Simulation summary

In experiments on unstrained SnS (orthorhombic, Pnma), the electron mobility is 13 cm²/(V s). In experiments on unstrained SnS (orthorhombic, distorted NaCl, Pnma), the hole mobility is 90 cm²/(V s) (300 K). PBEsol on HSE06 bands with spin–orbit coupling gives orthorhombic tin monosulfide (Pnma) (-1.2% uniaxial strain along [001]) a directionally averaged electron mobility at 300 K of 228.4 cm²/Vs, an electron mobility parallel to the applied stress at 300 K of 60.68 cm²/Vs, a μn (⊥ stress, avg., 300 K) of 312.2 cm²/Vs, a hole mobility μh at 300 K (averaged over directions) of 327.2 cm²/Vs, a hole mobility parallel to the applied stress at 300 K of 370.1 cm²/Vs and an average hole mobility perpendicular to the stress at 300 K of 305.7 cm²/Vs.
HSE12s gives tetragonal Sr₄GeS₅ (I4) (remark: without LO-TO splitting) a highest Γ-point phonon frequency of 285 cm⁻¹.